Calculated properties

## NiAgAl4 [P4/mmm]
r2SCAN+rVV10 results
volume: 17 Å³/atom

## Cu4ZrS4 [I-42m], +1.6% biaxial strain in the (110) plane
MACE-MPA-0 (machine-learned potential) results
volume: 19 Å³/atom